Simulation summary

We ran ωB97X-D3(BJ) on the gas-phase abstraction reaction of H atoms with Al(CH₃)₃ to give Al(CH₂)(CH₃)₂ and H₂ and found that its Hirshfeld charge on the Al in the first product is 0.56 e, its H-H distance (new bond in the second product) is 0.76 Å and its H-H Mayer bond order (new bond in the second product) is 1.00. We ran DFT-r2SCAN on SnO2 (P42/mnm) with Nb on 4.17% of the Sn sites (1.1×10²¹ cm⁻³) (periodic array of neutral dopants, at the undoped r2SCAN lattice, no spin-orbit coupling) (remark: not checked against measurements; dopant states pin the Fermi level, so the carrier count is an estimate) and found that its mean energy of the lowest majority-spin Nb d level in the conduction band (above the valence band edge) is 2.57 eV, its bottom of the lowest majority-spin Nb d level in the conduction band (above the valence band edge) is 2.53 eV, its top of the lowest majority-spin Nb d level in the conduction band (above the valence band edge) is 2.59 eV, its filling of the lowest majority-spin Nb d level in the conduction band is 78 % and its share on Nb of the lowest majority-spin Nb d level in the conduction band is 74 %. We ran PBEsol on r2SCAN geometries on Li_Ir at the ISF on the (111) plane in Ir (Fm3̄m, No. 225) (remark: not checked against measurements) and found that its segregation energy (on the site nearest the fault plane, negative if bound) is -0.392 eV. We ran HSE06 at r2SCAN's lattice on the Nᵢ defect in sapphire (Al₂O₃) (charge 0, C1 symmetry, local vibrational mode: the only one found about its light atoms, mainly a stretch of O-N) (remark: its lab check passed, but had no case like this) and found that its harmonic wavenumber is 1417 cm-1. When gaseous Si(GeH3)F3 (name: trifluoro(germyl)silane) is calculated with binary-encounter-Bethe (BEB) theory on Hartree-Fock orbitals with an ωB97M-V threshold (remark: not checked against measurements), the total electron-impact ionization cross section at 100 eV is 8.72 Å², the total electron-impact ionization cross section at 200 eV is 7.39 Å², the total electron-impact ionization cross section at 500 eV is 4.61 Å² and the total electron-impact ionization cross section at 1000 eV is 2.87 Å². We ran LAK on r2SCAN+rVV10 geometries on P-doped 2H-MoS₂ (P63/mmc) with 1% of S sites substituted (3.7×10²⁰ cm⁻³) (bulk layered crystal, periodic array of neutral dopants, at the undoped r2SCAN+rVV10 lattice, no spin-orbit coupling) (remark: the same calculation in HSE06 missed its lab check) and found that its calculated change in the band gap on doping (between the host-like band edges) is -0.038 eV. When As on the Si site at the (110) twin boundary in MnP-type NiSi (one solute atom per 0.68 nm²) is calculated with DFT-r2SCAN (remark: not checked against measurements; the fracture surfaces are metastable), the Rice-Wang change in the work of separation per solute atom (negative if embrittling) (solute at its most stable site on either fracture surface) is -1.24 eV, the change in the work of separation per area (solute at its most stable site on either fracture surface) is -0.29 J/m² and the free-surface segregation energy from a substitutional site in bulk NiSi (negative if bound) (solute at its most stable site on either fracture surface) is -1.40 eV. When a Zn atom (bonded to 3 O and 1 H; to 3 O without the defect; 1.70 Å from the defect) at interstitial H (charge -1; as H on metal; nearest metals Zn at 1.6 Å, Zn at 1.7 Å, Zn at 2.7 Å, Zn at 2.8 Å and In at 2.8 Å) in amorphous indium-zinc oxide (1:5 In:Zn) is calculated with HSE06 on r2SCAN geometries (remark: such values missed their lab check; a learned potential made the glass; usually not the lowest form at this charge; the sign means little, as η is near 1), the quadrupole coupling C_Q of ⁶⁷Zn is -18.5 MHz. When the reaction MoOCl4 → MoOCl3* + Cl* on amorphous MoO₃ with an OH density of 4.1 nm⁻², as a model of native Mo oxide (1.46 nm² cell, gas at 10 Pa) is calculated with transition-state theory on rev-vdW-DF2//r2SCAN+rVV10 (remark: this method missed its lab check on sticking probabilities; from a constrained structure, not a true saddle; one patch of a glass that a learned potential made; the product can fall back, so it assumes a further step that takes 1 s; with estimated vibrations), the log10 of the net rate per site in s⁻¹, ignoring competing reactions (150 °C) is -4.7, the log10 of the net rate per site in s⁻¹, ignoring competing reactions (250 °C) is -6.4, the log10 of the net rate per site in s⁻¹, ignoring competing reactions (350 °C) is -7.6 and the log10 of the net rate per site in s⁻¹, ignoring competing reactions (450 °C) is -8.4. We ran DFT-r2SCAN on Al,Gd-codoped polar orthorhombic (Pca2_1) Hf₀.₅Zr₀.₅O₂ with Al on 6.25% and Gd on 6.25% of the cation sites and compensating vacancies on 3.12% of the O sites (stress-free, one quasi-random Hf14Zr14Al2Gd2O62 cell) (remark: not checked against measurements; uncertain, as one strain is very soft) and found that its Hill bulk modulus is 199 GPa and its Hill shear modulus is 77 GPa. When the reaction O-H* + Ru(EtCp)(dmpd) → O-Ru(EtCp)* + Hdmpd (Ru(EtCp)(dmpd) = (2,4-dimethylpentadienyl)(ethylcyclopentadienyl)ruthenium) at a full inhibitor layer of trimethoxy(propyl)silane (bound by Si(nPr)(OMe)3 + H* → SiC5H13O2* + CH4O; 2.8 per nm²), less one molecule per cell, on amorphous SiO2 with 4.1 OH per nm² (1.45 nm² cell, gas at 10 Pa) is calculated with transition-state theory on ωB97M-V//r2SCAN+rVV10 (remark: not checked against measurements; one patch of a glass that a learned potential made; the slab has a lower form; with estimated vibrations), the log10 of the net rate per site in s⁻¹, ignoring competing reactions (150 °C) is -8.5, the log10 of the net rate per site in s⁻¹, ignoring competing reactions (250 °C) is -5.9 and the log10 of the net rate per site in s⁻¹, ignoring competing reactions (350 °C) is -4.3. When the etch step (*Si)2(*SiH)SiF + HF(g) + H2O(g) → (*Si)(*SiH)SiF2 + *SiH + H2O(g) (HF breaking the Si-Si back bond, with H2O as the proton's relay; biaxially strained by +2%) on H/Si(100)-(2×1) with H-Si-Si-H dimers (1.23 nm² cell) is calculated with r2SCAN+rVV10 (remark: the saddle covers only part of the step; so low a frequency is only rough), the lower bound on the transition state's imaginary frequency is 119 cm-1.